{"formula": "K₅Sr₂Bi₃", "sg": "I4/mmm", "xc": "PET-OMat-S (machine-learned potential)", "energy of formation [eV per atom]": -0.53}
{"formula": "KAgH2O2", "sg": "Pm", "xc": "PBE+D3(BJ)", "remark": "doubtful: it includes the strain energy of another functional's geometry", "energy of formation [eV per atom]": -0.91}
{"formula": "LuAlTa₂O₈", "sg": "P2", "xc": "MACE-MPA-0 (machine-learned potential)", "energy of formation [eV per atom]": -3.25}
{"formula": "Hg₃STe₂", "sg": "I-4m2", "xc": "LDA", "remark": "doubtful: it includes the strain energy of another functional's geometry", "energy of formation [eV per atom]": -0.13}
{"formula": "Sn3Si5", "sg": "P3m1", "xc": "GGA-PBEsol", "energy of formation [eV per atom]": 0.14}
{"formula": "PbSi₃Ge₄", "sg": "P3m1", "xc": "GGA-PBE", "energy of formation [eV per atom]": 0.16}
{"formula": "Ge₂Sb₂Te₅", "sg": "P1", "case": "ordered P1 structure with 50% unlike-atom pairs", "measured": "Ge2Sb2Te5 (layered tetradymite-like, P-3m1): formation enthalpy = -96.16 kJ/mol (298 K, silver-saturated, extrapolated from 455-505 K, EMF of galvanic cells)", "xc": "r²SCAN", "remark": "doubtful: it includes the strain energy of another functional's geometry", "energy of formation [eV per atom]": -0.05}
{"formula": "Na2Te", "sg": "Pnma", "measured": "Na2Te (II): formation enthalpy = -84 kcal/mol", "xc": "GGA-PBE", "energy of formation [eV per atom]": -0.91}